First-principles data

tetragonal dysprosium aluminum germanide (Dy₂AlGe₂) (space group No. 127) by r²SCAN => reflectance at 450 nm 56 %, reflectance at 550 nm 55 %, reflectance at 633 nm 54 %, reflectance at 650 nm 54 %